Task: estimate the DFT-r2SCAN result for Al3C (P6_322).
Answer: magnetic moment per atom 0.00 μB per atom

Q: What does DFT-r2SCAN give for V3PdAu2 (C2/m)?
A: The magnetic moment per atom is 0.00 μB per atom.

Q: What does r2SCAN+rVV10 give for AlSiSe3 (P-31m)?
A: The magnetic moment per atom is 0.00 μB per atom.

Q: What does DFT-r2SCAN give for Ga4O5 (Cm)?
A: The magnetic moment per atom is 0.00 μB per atom.

Task: estimate the r2SCAN+rVV10 result for PbZr3O2 (Pc).
Answer: magnetic moment per atom 0.03 μB per atom

Q: What does DFT-HSE06 give for Tl2MnF6 (F-43m)?
A: The magnetic moment per atom is 0.00 μB per atom.

Task: estimate the DFT-r2SCAN result for Zn3WO5 (P-62c).
Answer: magnetic moment per atom 0.00 μB per atom

Q: What does DFT-r2SCAN give for Ti3CdB4 (P-6m2)?
A: The magnetic moment per atom is 0.00 μB per atom.

Q: What does DFT-r2SCAN give for AgZn2InS4 (I-42m)?
A: The magnetic moment per atom is 0.00 μB per atom.

Q: What does DFT-r2SCAN give for Zn2TeS (Cm)?
A: The magnetic moment per atom is 0.00 μB per atom.

Task: estimate the r2SCAN+rVV10 result for SiSe (C2).
Answer: magnetic moment per atom 0.00 μB per atom

Task: estimate the DFT-r2SCAN result for Al2TaO5 (Pnnm).
Answer: magnetic moment per atom 0.00 μB per atom

Task: estimate the r2SCAN+U result for Y2NiFeO6 (P2_1/c).
Answer: magnetic moment per atom 0.60 μB per atom

Task: estimate the DFT-r2SCAN result for Sc4SiS3 (I4/mmm).
Answer: magnetic moment per atom 0.00 μB per atom

Task: estimate the r2SCAN+rVV10 result for Rb3SmSb2 (Ia-3) (remark: 4f moments left out).
Answer: magnetic moment per atom 0.00 μB per atom

Q: What does r2SCAN+U give for CuB2O4 (I-42d) (remark: the magnetic order is undecided)?
A: The magnetic moment per atom is 0.10 μB per atom.